Task: estimate the DFT-PBEsol result for the (100) surface of Au4Sn2Bi3 in C2/m (11.8 Å film).
Answer: surface energy 0.39 J/m2

Q: What does rVV10 give for ZnPbTe₂ in R3m, rhombohedral?
A: The lowest optical phonon at the zone centre (negative if imaginary) is 21.27 cm⁻¹.

Task: estimate the DFT-r2SCAN result for InAg₆Sb in I4/mmm, tetragonal.
Answer: density of states within about 0.4 eV of the Fermi level 0.254 states/eV per atom

Q: What does DFT-HSE06 give for a neutral Sn-on-Sb antisite (site 2 of 4) in SnIn₃Au₄Sb₄ in Cm, monoclinic (36-atom cell)?
A: The density of states within about 0.4 eV of the Fermi level is 0.326 states/eV per atom.

Task: estimate the DFT-PBEsol result for Bi substituting for Sb in Sb2VO5 in P-1 (1 in 8).
Answer: lattice constant a 4.997 Å, lattice constant b 5.320 Å, lattice constant c 9.274 Å, mean distance from the doped site to its 3 nearest neighbours 2.201 Å and change in volume per atom 2.258 %

Task: estimate the DFT-HSE06 result for Mg19Sn2In3 in P1 (far pair) (remark: doubtful: it includes the strain energy of another functional's geometry).
Answer: interaction energy of the pair (negative for attraction) -0.126 eV

Task: estimate the DFT-PBEsol result for a neutral Zn vacancy (site 2 of 3) in Zn₄PdPt₃Ba₂ in P-4m2, tetragonal (30-atom cell, from the pure elements).
Answer: defect formation energy 1.45 eV

Task: estimate the WC result for MgNi4Ag4 in I4/mmm.
Answer: density of states within about 0.4 eV of the Fermi level 1.093 states/eV per atom, spin polarisation near the Fermi level -25.95 % and largest spin moment on one atom 0.243 μB

Q: What does DFT (LDA) give for InBiSe₃(001) in Pnma, orthorhombic (13.5 Å film)?
A: The ionization energy is 5.60 eV.

Task: estimate the r2SCAN+SOC result for Ca2Ni3AgSb4 in P-4m2.
Answer: density of states within about 0.4 eV of the Fermi level 0.465 states/eV per atom

Q: What does r2SCAN+D3(BJ) give for NbMoSe₄ in Pmma, orthorhombic?
A: The density is 6.580 g/cm³, the mean distance to the nearest neighbour is 2.546 Å, the lattice constant a is 12.83 Å, the lattice constant b is 3.386 Å, the lattice constant c is 5.865 Å and the mean distance from Nb to its 6 nearest neighbours is 2.577 Å.

Q: What does HSE03 give for WTa₂ZrC₄(11-20) in R3m, rhombohedral (7.9 Å film)?
A: The density of states within about 0.2 eV of the Fermi level is 0.340 states/eV per atom.

Task: estimate the HSE03 result for WTa₁₀(001) in C2/m, monoclinic (18.5 Å film).
Answer: density of states within about 0.2 eV of the Fermi level 1.052 states/eV per atom

Q: What does DFT-r2SCAN give for IrCs₃F₆(010) in C2/m, monoclinic (9.6 Å film)?
A: The surface energy is 0.34 J/m2.

Task: estimate the DFT (LDA) result for the (100) surface of ScBiO3 in Pnma (11.7 Å film).
Answer: ionization energy 5.95 eV

Q: What does DFT (LDA) give for a (100)-oriented film of Sn₂Co (about 13 Å thick, with Zr for the outermost Sn)?
A: The density of states within about 0.2 eV of the Fermi level is 0.716 states/eV per atom.